Simulation summary

With N12-SX, we obtain for NiTaO4 (110) in No. 109 (7.0 Å film) an ionization potential of 8.7 eV.
Calculations on Cd4ZnSSe4 (11-20) in No. 160 (8.4 Å film) with DFT (r2SCAN) yield an ionization potential of 6.0 eV.
With DFT (r2SCAN), we obtain for Ag2TeO3 (001) in No. 14 (3.6 Å film) an ionization potential of 4.7 eV.
With hybrid DFT (HSE06), we obtain for KNaMoO2F4 (100) in No. 129 (9.0 Å film) an ionization potential of 8.0 eV.
Calculations on Ca2CdSb2 (010) in No. 62 (9.2 Å film) with DFT (r2SCAN) yield an ionization potential of 4.2 eV.
Calculations on CsBeBr3 (010) in No. 36 (21.4 Å film) with DFT (r2SCAN) (remark: doubtful: the cells may differ in a second way, such as a distortion that only some of them made, so their differences needn't come from the stated change) yield an ionization potential of 6.7 eV.
With hybrid DFT (HSE06), we obtain for CuGePS (11-20) in No. 160 (3.7 Å film) an ionization potential of 6.0 eV.
With r2SCAN+rVV10, we obtain for a two-dimensional crystal of LiSnBr3 in No. 36 (2 layers) an ionization potential of 6.6 eV.
With MS-PBEl, we obtain for the (0001) surface of Li2ZnSi in P63/mmc (4.1 Å film) an ionization potential of 1.8 eV.
Calculations on a two-dimensional crystal of LiYI4 in No. 10 (2 layers) with HSE06+D3 yield an ionization potential of 7.0 eV.
With DFT (LDA), we obtain for Ca2SnTe3 (11-20) in No. 164 (4.5 Å film) an ionization potential of 5.1 eV.
Calculations on Rb2CoO3 (110) in No. 64 (7.8 Å film) with WC (remark: not the ground state) yield an ionization potential of 3.1 eV.
Calculations on K3BAs2 (110) in No. 15 (6.3 Å film) with DFT (r2SCAN) yield an ionization potential of 3.0 eV.
Calculations on the (11-20) surface of SrPtPoO6 in P312 (10.8 Å film) with optB86b-vdW yield an ionization potential of 6.1 eV.
With HSE06+D3, we obtain for a two-dimensional crystal of B7N4P3 in No. 8 (2 layers) (remark: doubtful) an ionization potential of 4.8 eV.
With DFT (r2SCAN), we obtain for a two-dimensional crystal of Pb8S4Te3Se (remark: doubtful) an ionization potential of 4.4 eV.
Calculations on ScCrO4 (110) in No. 141 (9.5 Å film) with hybrid DFT (HSE06) yield an ionization potential of 6.0 eV.
Calculations on TlMnCl3 (001) in No. 62 (21.7 Å film) with HSE12s yield an ionization potential of 7.1 eV.
With sX-LDA, we obtain for Be2Zn3Se5 (11-20) in No. 160 (7.7 Å film) an ionization potential of 6.6 eV.
With HSE12, we obtain for Mg3N2 (10-10) in No. 194 (12.0 Å film) an ionization potential of 4.1 eV.
With HISS, we obtain for the (010) surface of BeZnTe2 in Cm (8.2 Å film) an ionization potential of 6.0 eV.
Calculations on HfV2O6 (110) in No. 12 (9.7 Å film) with DFT (r2SCAN) yield an ionization potential of 5.2 eV.
Calculations on Na4CdAs2 (11-20) in No. 166 (7.7 Å film) with HISS yield an ionization potential of 4.1 eV.
With WC, we obtain for a (10-11) film of Na2Li2PbSb2 (about 8 Å thick (on the ordered crystal's own axes), with In for the outermost Li) an ionization potential of 4.0 eV.
Calculations on BaHgAsF (100) in No. 129 (4.4 Å film) with DFT (r2SCAN) yield an ionization potential of 3.9 eV.
With HISS, we obtain for ScAgSe2 (010) in No. 19 (9.8 Å film) an ionization potential of 6.6 eV.
With hybrid DFT (HSE06), we obtain for the (100) surface of CuIn2PSe2 in I-4m2 (10.3 Å film) an ionization potential of 4.9 eV.
With rev-vdW-DF2, we obtain for MgCuP (11-20) in No. 186 (11.8 Å film) an ionization potential of 4.0 eV.
With DFT (r2SCAN), we obtain for Mg3SSe2 (010) in No. 9 (18.6 Å film) an ionization potential of 6.4 eV.
With DFT (PBEsol), we obtain for the (11-20) surface of La2Pt2SbP in P3m1 (4.4 Å film) an ionization potential of 3.4 eV.
Calculations on Ga2AsSb (110) in No. 31 (8.1 Å film) with EV93 yield an ionization potential of 4.4 eV.
With PBEsol+D3(BJ), we obtain for the (100) surface of ZnP2 in Pna21 (4.6 Å film) an ionization potential of 5.1 eV.